DFT results

RuRh2Al3 in P4/mmm, no. 123
functional: r2SCAN meta-GGA
interband ε2 (0.5 eV): 50
interband ε2 (0.75 eV): 22
interband ε2 (1 eV): 20
interband ε2 (1.25 eV): 20
interband ε2 (1.5 eV): 16
interband ε2 (2 eV): 13